{"formula": "(111)-oriented L12 Pt3In surface", "sg": "Pm-3m", "case": "terminated by Pt3In over Pt3In", "xc": "r2SCAN", "workfunction [eV]": 4.9}
{"formula": "(021)-oriented NbNiTe5 surface", "sg": "Cmcm", "case": "terminated by Te over NbTe", "xc": "r2SCAN+rVV10", "workfunction [eV]": 5.0}
{"formula": "(110)-oriented MgCu2-type CaAl2 surface", "case": "terminated by CaAl over Al", "xc": "r2SCAN", "workfunction [eV]": 3.1}
{"formula": "Sr2Pd3Ge", "sg": "R-3m", "case": "(01-12) surface, ending in half a plane of PdGe over Sr", "xc": "r2SCAN", "workfunction [eV]": 3.0}
{"formula": "(100)-oriented BaVO3 surface", "sg": "Pm-3m", "case": "terminated by VO2 over BaO", "xc": "r2SCAN", "workfunction [eV]": 4.9}
{"formula": "Er3FeSi3", "sg": "C2/m", "case": "(20-1) surface, ending in Er over Er2Si", "xc": "r2SCAN", "workfunction [eV]": 2.6}
{"formula": "(001)-oriented Sc2Nb3Si4 surface", "sg": "Pnma", "case": "terminated by half a plane of Nb over 2 Si, Si, Si, Sc2Nb2, Sc2Nb2, Si, Si, 2 Si, 2 Nb and 2 Si", "xc": "r2SCAN", "workfunction [eV]": 4.2}
{"formula": "(111)-oriented Sc3MgO surface", "sg": "Pm-3m", "case": "terminated by O over Sc3Mg", "xc": "r2SCAN", "workfunction [eV]": 4.2}
{"formula": "(210)-oriented Mg2TiRh5B2 surface", "sg": "P4/mbm", "case": "terminated by Rh (out of Rh2B2) over Mg, Mg, TiRh3, Mg, Mg, Rh2B2 and Rh", "xc": "r2SCAN", "workfunction [eV]": 4.1}
{"formula": "(110)-oriented Cu2MgSnTe4 surface", "sg": "I-4", "case": "terminated by Te over CuSn", "xc": "r2SCAN+rVV10", "workfunction [eV]": 5.1}
{"formula": "Y3Mg2RhIr2In", "sg": "Amm2", "case": "(031) surface, ending in half a plane of Mg over MgIn", "xc": "r2SCAN", "workfunction [eV]": 3.7}
{"formula": "(001)-oriented BaNiSn2Ge surface", "sg": "I4mm", "case": "terminated by Ni over 2 Sn", "xc": "r2SCAN", "workfunction [eV]": 4.5}
{"formula": "(100)-oriented La2AuGaAl6 surface", "sg": "P4mm", "case": "terminated by LaAuAl3 over LaGaAl3", "xc": "r2SCAN", "workfunction [eV]": 4.0}
{"formula": "(001)-oriented MnRhSi surface", "sg": "Pnma", "case": "terminated by Mn over Si", "xc": "r2SCAN", "workfunction [eV]": 4.1}
{"formula": "(110)-oriented Cr surface", "sg": "Pm-3n", "case": "terminated by Cr over Cr", "xc": "r2SCAN", "workfunction [eV]": 4.4, "experimental value": "Cr (Im-3m): work function 4.5 eV (approximate)"}
{"formula": "Ca5Ga2N4", "sg": "Cmce", "case": "(010) surface, ending in half a plane of N over half a plane of Ca, half a plane of Ca, half a plane of N and Ca", "xc": "r2SCAN", "workfunction [eV]": 2.8}